DFT results

formula; space group; theory; result
FePt6Au; #123; r2SCAN; "mean Bader atomic volume of iron 9.3 Å3; mean Bader atomic volume of platinum 16.1 Å3; mean Bader atomic volume of gold 15.7 Å3"
C13H14N6O6; #2; r2SCAN+rVV10; "mean Bader atomic volume of carbon 7.5 Å3; mean Bader atomic volume of hydrogen 5.0 Å3; mean Bader atomic volume of oxygen 17.4 Å3; mean Bader atomic volume of nitrogen 12.1 Å3"
K2NpCl6; #12; r2SCAN+U; "mean Bader atomic volume of potassium 23.5 Å3; mean Bader atomic volume of neptunium 18.1 Å3; mean Bader atomic volume of chlorine 35.7 Å3"
La3Cu3Zn8; #71; r2SCAN; "mean Bader atomic volume of lanthanum 22.3 Å3; mean Bader atomic volume of copper 16.3 Å3; mean Bader atomic volume of zinc 18.0 Å3"
Cs11K3; Immm; r2SCAN; "mean Bader atomic volume of cesium 102.6 Å3; mean Bader atomic volume of potassium 150.3 Å3"
VPt9Ga2; #123; r2SCAN; "mean Bader atomic volume of vanadium 8.9 Å3; mean Bader atomic volume of platinum 16.5 Å3; mean Bader atomic volume of gallium 10.4 Å3"
MgZr3Zn4; #139; r2SCAN; "mean Bader atomic volume of magnesium 6.0 Å3; mean Bader atomic volume of zirconium 17.0 Å3; mean Bader atomic volume of zinc 21.5 Å3"
Ti4Mo2C3S3; #15; r2SCAN; "mean Bader atomic volume of titanium 8.6 Å3; mean Bader atomic volume of molybdenum 12.5 Å3; mean Bader atomic volume of carbon 11.9 Å3; mean Bader atomic volume of sulfur 18.7 Å3"
HfTi2V; #123; r2SCAN; "mean Bader atomic volume of hafnium 23.2 Å3; mean Bader atomic volume of titanium 14.6 Å3; mean Bader atomic volume of vanadium 19.6 Å3"
Ag2FeSnSe4; #31; r2SCAN+rVV10; "mean Bader atomic volume of silver 23.4 Å3; mean Bader atomic volume of iron 14.5 Å3; mean Bader atomic volume of tin 21.9 Å3; mean Bader atomic volume of selenium 30.9 Å3"
Nb2Ni2Sn; #65; r2SCAN; "mean Bader atomic volume of niobium 14.9 Å3; mean Bader atomic volume of nickel 13.3 Å3; mean Bader atomic volume of tin 20.9 Å3"
AgAuSe2; #14; r2SCAN; "mean Bader atomic volume of silver 21.4 Å3; mean Bader atomic volume of gold 22.3 Å3; mean Bader atomic volume of selenium 24.0 Å3"
La3CuZn; #63; r2SCAN; "mean Bader atomic volume of lanthanum 28.6 Å3; mean Bader atomic volume of copper 26.5 Å3; mean Bader atomic volume of zinc 27.3 Å3"
CaAg4Al8Si; #99; r2SCAN; "mean Bader atomic volume of calcium 14.5 Å3; mean Bader atomic volume of silver 32.4 Å3; mean Bader atomic volume of aluminum 11.0 Å3; mean Bader atomic volume of silicon 31.6 Å3"
Sc4Rh3Al16; #123; r2SCAN; "mean Bader atomic volume of scandium 11.9 Å3; mean Bader atomic volume of rhodium 35.6 Å3; mean Bader atomic volume of aluminum 14.8 Å3"
C6H2ClLi2N9; #1; r2SCAN+rVV10; "mean Bader atomic volume of lithium 3.5 Å3; mean Bader atomic volume of carbon 4.7 Å3; mean Bader atomic volume of nitrogen 14.9 Å3; mean Bader atomic volume of hydrogen 3.0 Å3; mean Bader atomic volume of chlorine 34.3 Å3"
Cs2PS5; #2; r2SCAN+rVV10; "mean Bader atomic volume of cesium 38.2 Å3; mean Bader atomic volume of phosphorus 10.4 Å3; mean Bader atomic volume of sulfur 31.5 Å3"
Ca3C3S; #8; r2SCAN; "mean Bader atomic volume of calcium 13.9 Å3; mean Bader atomic volume of carbon 18.0 Å3; mean Bader atomic volume of sulfur 34.4 Å3"
C12H8Cl6O2; #2; r2SCAN+rVV10; "mean Bader atomic volume of carbon 7.7 Å3; mean Bader atomic volume of hydrogen 6.3 Å3; mean Bader atomic volume of oxygen 15.8 Å3; mean Bader atomic volume of chlorine 29.1 Å3"
CsK2PuCl6; #146; r2SCAN+U; "mean Bader atomic volume of cesium 39.8 Å3; mean Bader atomic volume of potassium 22.1 Å3; mean Bader atomic volume of plutonium 20.9 Å3; mean Bader atomic volume of chlorine 37.9 Å3"
BaMo6Te3S3; #174; r2SCAN+rVV10; "mean Bader atomic volume of barium 27.1 Å3; mean Bader atomic volume of molybdenum 14.7 Å3; mean Bader atomic volume of tellurium 39.8 Å3; mean Bader atomic volume of sulfur 25.9 Å3"
LaNiSn; Pnma; r2SCAN; "mean Bader atomic volume of lanthanum 23.0 Å3; mean Bader atomic volume of nickel 18.0 Å3; mean Bader atomic volume of tin 26.3 Å3"
AgBi; #11; r2SCAN+rVV10; "mean Bader atomic volume of silver 20.0 Å3; mean Bader atomic volume of bismuth 28.0 Å3"
HfTiMn2; #123; r2SCAN; "mean Bader atomic volume of hafnium 16.1 Å3; mean Bader atomic volume of titanium 12.2 Å3; mean Bader atomic volume of manganese 18.5 Å3"